Simulation summary

single Ru adatom on Ni-substituted Cu(111) (Ni in 1/4 of the top layer) / PBEsol (remark: not checked against measurements; the added element's arrangement is assumed) / minimum activation energy for surface diffusion by hopping 0.558 eV
single Co adatom on Al-substituted Ru(0001) (Al in 1/4 of the top layer) / PBEsol (remark: not checked against measurements; the added element's arrangement is assumed) / minimum activation energy for surface diffusion by hopping 0.646 eV
single Mo adatom on Ta-substituted W(110) (Ta in 1/4 of the top layer) / r2SCAN+rVV10 (remark: not checked against measurements; the added element's arrangement is assumed) / minimum activation energy for surface diffusion by hopping 1.394 eV
Au/Mo(110) (single adatom) / RPBE (remark: the same calculation in r2SCAN+rVV10 missed its lab check on barriers) / minimum activation energy for surface diffusion by hopping 0.168 eV